Computed values

When Ga replacing In in monoclinic Al<sub>3</sub>InAs<sub>2</sub>Sb<sub>2</sub> (space group Cm) (1 out of 4) is calculated with r2SCAN meta-GGA, the unit-cell parameter a is 15.66 Å, the lattice constant b is 4.245 Å, the lattice constant c is 7.329 Å, the mean dopant–neighbour distance over the 4 closest atoms is 2.569 Å and the volumetric strain based on volume per atom is -1.269 %.
When Cd replacing Cu (4-fold site) in orthorhombic InCu<sub>3</sub>O<sub>6</sub> (space group Cmmm) (1 out of 9) is calculated with r2SCAN meta-GGA, the unit-cell parameter a is 7.006 Å, the lattice constant b is 9.772 Å, the lattice constant c is 3.129 Å, the mean dopant–neighbour distance over the 4 closest atoms is 2.016 Å and the volumetric strain based on volume per atom is 2.939 %.